DFT results

With v2-sregTM, we obtain for a sheet of Hf2TaS3Se3 a density of states within about 0.4 eV of the Fermi level of 0.371 states/eV per atom.
With GGA-PBEsol, we obtain for CuPd$_{7}$Ag$_{10}$ (P$\bar{1}$, no. 2) (close dopant pair) a density of states within about 0.4 eV of the Fermi level of 0.415 states/eV per atom and an interaction energy of the pair (negative for attraction) of 0.049 eV.
With SG4, we obtain for TaNb$_{2}$WMo$_{4}$ (P2/m, no. 10) a density of states within about 0.4 eV of the Fermi level of 0.564 states/eV per atom.
Calculations on MgZrPdZn (F$\bar{4}$3m, no. 216) with r²SCAN yield a density of states within about 0.4 eV of the Fermi level of 0.467 states/eV per atom.
With HSE, we obtain for neutral V$_\text{Cu}$ in PdNiCu (I4mm, no. 107) (27 atoms/cell) a density of states within about 0.4 eV of the Fermi level of 0.279 states/eV per atom, a spin polarisation near the Fermi level of -15.34 % and a largest spin moment on one atom of 0.970 μB.
With r2SCAN+D3(BJ)+SOC, we obtain for Mg6ZnGa (Amm2) a density of states within about 0.4 eV of the Fermi level of 0.350 states/eV per atom.
Calculations on Cu2InBi2Se2O4 (I4/mmm) with LDA yield a density of states within about 0.4 eV of the Fermi level of 0.247 states/eV per atom.
With optB88-vdW, we obtain for YC (C2/m, no. 12) a density of states within about 0.4 eV of the Fermi level of 0.548 states/eV per atom.
With WC, we obtain for Lu$_\text{La}$ in La$_{2}$Pt$_{3}$GaSi$_{4}$ (C222, no. 21) (1 of 6 replaced) a density of states within about 0.4 eV of the Fermi level of 0.327 states/eV per atom.
Calculations on Ti$_\text{Nb}$ (next to 4 Nb and 12 V) in Nb$_{3}$V$_{8}$Mo (P3m1, no. 156) (1 of 9 replaced) with GGA-PBEsol yield a density of states within about 0.4 eV of the Fermi level of 0.930 states/eV per atom.
With GGA-PBEsol, we obtain for Pd$_\text{Cu}$ (site 1 of 7) in Ni$_{5}$Cu$_{7}$ (P3m1, no. 156) (x_Pd = 14.3%) a density of states within about 0.4 eV of the Fermi level of 1.018 states/eV per atom and a largest spin moment on one atom of 0.702 μB.
With HSE, we obtain for Hf$_\text{La}$ (8-fold site) in La$_{4}$CuO$_{7}$ (C2/m, no. 12) (x_Hf = 12.5%) a density of states within about 0.4 eV of the Fermi level of 0.093 states/eV per atom.
Calculations on neutral V$_\text{Mg}$ (site 1 of 2) in Mg$_{7}$TiH$_{16}$ (Fm$\bar{3}$m, no. 225) (24 atoms/cell) with BLYP yield a density of states within about 0.4 eV of the Fermi level of 0.194 states/eV per atom, a net spin moment of the cell of 0.654 μB and a largest spin moment on one atom of 0.465 μB.
Calculations on Au$_{4}$Ag (I4/mmm, no. 139) with r2SCAN+SOC yield a density of states within about 0.4 eV of the Fermi level of 0.252 states/eV per atom.
With HSE, we obtain for Sn$_\text{Mo}$ in MoAl$_{5}$ (C2/c, no. 15) (1 of 6 replaced) a density of states within about 0.4 eV of the Fermi level of 0.296 states/eV per atom.
Calculations on Ag$_\text{Ta}$ (13-fold site) in Ta$_{2}$Se (P4/nmm, no. 129) (1 of 16 replaced) with r2SCAN+rVV10+SOC yield a density of states within about 0.4 eV of the Fermi level of 0.441 states/eV per atom.
Calculations on Nb$_\text{V}$ in C15 TaV$_{2}$ (Fd$\bar{3}$m, no. 227) (1 of 16 replaced) with GGA-PBEsol yield a density of states within about 0.4 eV of the Fermi level of 1.204 states/eV per atom.
Calculations on a neutral Au interstitial in Sr2Au2Sb (C2/m) (30-atom cell) with GGA-PBEsol (remark: doubtful: it relaxed to a cell whose proportions differ from the given one's by over 8%) yield a density of states within about 0.4 eV of the Fermi level of 0.407 states/eV per atom.
With GGA-PBEsol, we obtain for Hf$_{2}$MoC$_{2}$N (Imm2, no. 44) a density of states within about 0.4 eV of the Fermi level of 0.353 states/eV per atom.
Calculations on a neutral Ca-on-Ir antisite in Ca2TiIr3 (P63/mmc) (36-atom cell) with r²SCAN yield a density of states within about 0.4 eV of the Fermi level of 0.597 states/eV per atom.
Calculations on neutral V$_\text{Ag}$ in Mg$_{2}$AuAg (P4/mmm, no. 123) (32 atoms/cell) with r²SCAN yield a density of states within about 0.4 eV of the Fermi level of 0.276 states/eV per atom.
Calculations on TiZr2TaSe8 (P2/m) with r2SCAN+D3(BJ) yield a density of states within about 0.4 eV of the Fermi level of 0.360 states/eV per atom, a shear modulus (Hill average) of 26.79 GPa, a Young's modulus (Hill average) of 64.81 GPa and a Poisson's ratio (Hill average) of 0.210.
Calculations on Zn substituting for Pt (site 3 of 3) in Y2Pt3Pd3 (Pmmm) (1 in 12) with GGA-PBEsol yield a density of states within about 0.4 eV of the Fermi level of 0.540 states/eV per atom.
With r2SCAN+SOC, we obtain for VRh2Pt (Ama2) a density of states within about 0.4 eV of the Fermi level of 0.796 states/eV per atom.